Calculated properties

HSE12s predicts that the (11-20) surface plane of ZrScN2 (R-3m) (8.0 Å film) (remark: doubtful: it includes the strain energy of another functional's geometry) has a surface energy of 3.06 J/m².